DFT results

When a zirconium-for-yttrium substitution (next to 1 Cl) in Y2I2Cl [C2/m] (substitution level 1/12) is calculated with HSE06+D3(BJ), the computed maximum bandgap in the neighbourhood of the Fermi energy is 1.006 eV, the computed HOMO-LUMO gap is 1.006 eV, the cell spin magnetic moment is 1 μB and the maximum site-projected spin moment is 0.577 μB.

When a (110) thin film of TaAu2Cu (thickness ≈ 8 Å) is calculated with hybrid DFT (HSE06), the work function is 4.5 eV.